DFT results

crystal, system, method, remark, "surface binding energy of the adsorbate, Eb (negative if bound) [eV]", "E_ads − E_ads(clean surface), positive if weaker [eV]"
CO adsorbed on Si-terminated CoSi2(111) precovered with 2.7 Co per nm², 1.12 nm² cell, optB88-vdW//rev-vdW-DF2, the same calculation in rev-vdW-DF2 missed its lab check on clean surfaces; the program warned about an electronic state, -2.06, -0.61